Simulation summary

r²SCAN+rVV10 predicts that amorphous Nb0.54Ti0.3Si0.16O2.27 (remark: a learned potential made the glass) has a density of 3.755 g/cm³, a Young's modulus of 73.7 GPa, a mean coordination of the cations of 5.14, a mean bond length of 1.891 Å and a formation energy of -2.96 eV/atom.

DFT-r2SCAN predicts that amorphous Ni63Ti28Cu9 (remark: a learned potential made the glass) has a density of 7.668 g/cm³, a mean coordination of 12.2, a mean bond length of 2.572 Å and a formation energy of -0.244 eV/atom.

r²SCAN with HSE06's shift predicts that amorphous Si0.42Al0.34Sr0.24O1.59 (remark: a learned potential made the glass) has a calculated Tauc gap of 6.20 eV and a refractive index at 633 nm of 1.584.

r²SCAN with HSE06's shift gives amorphous Ge0.17Te0.06Se0.57S0.2 (remark: a learned potential made the glass; this method failed a lab check: Tauc gap, between like materials) a calculated Tauc gap of 1.67 eV.

r²SCAN with HSE06's shift predicts that amorphous Hf65Ti35 oxide (remark: a learned potential made the glass) has a calculated Tauc gap of 4.24 eV and a refractive index at 633 nm of 2.223.

DFT-r2SCAN predicts that amorphous Zn0.8In0.2Ox (remark: a learned potential made the glass) has a static dielectric constant of 13.9.

a learned potential predicts that amorphous As0.15Te0.187Se0.663 has a density of 4.524 g/cm³, a number density of 31.15 atoms/nm³ and a mean coordination of 2.172.

r²SCAN+rVV10 gives amorphous Ge0.15As0.22Te0.24Se0.39 (remark: a learned potential made the glass) a density of 4.756 g/cm³, a Young's modulus of 17.7 GPa, a mean coordination of 2.53, a mean bond length of 2.492 Å and a formation energy of -0.0427 eV/atom.

r²SCAN with HSE06's shift predicts that amorphous silicon magnesium oxynitride (Mg/(Si+Mg) = 0.22, N/(N+O) = 0.25) (remark: a learned potential made the glass) has a calculated Tauc gap of 5.42 eV and a refractive index at 633 nm of 1.639.

r²SCAN+rVV10 gives amorphous As23Ge18Se52Te7 (remark: a learned potential made the glass) a density of 4.415 g/cm³, a Young's modulus of 16.4 GPa, a mean coordination of 2.60, a mean bond length of 2.436 Å and a formation energy of -0.0861 eV/atom.

DFT-r2SCAN gives amorphous Ta0.63Ti0.27Nb0.1O2.37 (remark: a learned potential made the glass) a static dielectric constant of 21.4.

r²SCAN+D3 predicts that amorphous Si0.15Te0.272Se0.578 (remark: a learned potential made the glass) has a formation energy of -0.124 eV/atom.

r²SCAN with HSE06's shift predicts that amorphous Al0.53Hf0.47O1.73 (remark: a learned potential made the glass) has a calculated Tauc gap of 5.83 eV and a refractive index at 633 nm of 1.900.

DFT-r2SCAN gives amorphous Sn47In29Ga24 oxide (remark: a learned potential made the glass) a static dielectric constant of 14.2.

a learned potential gives amorphous Al0.59Si0.41O1.71 a density of 2.581 g/cm³, a number density of 76.86 atoms/nm³ and a mean coordination of the cations of 4.20.

r²SCAN+rVV10 predicts that amorphous Si83Al9B8 oxynitride with 40% N (remark: a learned potential made the glass) has a density of 2.606 g/cm³, a Young's modulus of 137 GPa, a mean coordination of the cations of 3.91, a mean bond length of 1.674 Å and a formation energy of -2.08 eV/atom.

r²SCAN with HSE06's shift predicts that amorphous Si0.7Mg0.3O1.7 (remark: a learned potential made the glass) has a calculated Tauc gap of 6.31 eV and a refractive index at 633 nm of 1.542.

DFT-r2SCAN gives amorphous La0.85Hf0.15O1.57 (remark: a learned potential made the glass) a static dielectric constant of 25.5.

r²SCAN with HSE06's shift gives amorphous Sb31Si6Se57Te6 (remark: a learned potential made the glass) a refractive index at 1550 nm of 3.102.

r²SCAN+rVV10 predicts that amorphous Ge25Sb24Se28Te23 (remark: a learned potential made the glass) has a density of 5.349 g/cm³, a Young's modulus of 24.3 GPa, a mean coordination of 2.79, a mean bond length of 2.661 Å and a formation energy of -0.0509 eV/atom.

r²SCAN with HSE06's shift gives amorphous In46Ge22Sn19Zn13 oxide (remark: a learned potential made the glass) a refractive index at 633 nm of 2.039.

DFT-r2SCAN predicts that amorphous Ta0.62Al0.21Nb0.17O2.29 (remark: a learned potential made the glass) has a static dielectric constant of 16.3.

r²SCAN+rVV10 predicts that amorphous Si0.65Y0.24Al0.11O1.82 (remark: a learned potential made the glass) has a density of 3.107 g/cm³, a Young's modulus of 78.2 GPa, a mean coordination of the cations of 4.55, a mean bond length of 1.869 Å and a formation energy of -3.19 eV/atom.

DFT-r2SCAN predicts that amorphous Zr0.33Ta0.31Ti0.31Ge0.05O2.16 (remark: a learned potential made the glass) has a static dielectric constant of 21.4.